At the r²SCAN level, Sc8In7RhF48 in R-3 shows a ΔE$_{f}$ of -3.46 eV/atom. According to r²SCAN, NiAs-type chromium monoantimonide in P6$_{3}$/mmc has a G-modulus of 49 GPa and a Young modulus of 121 GPa.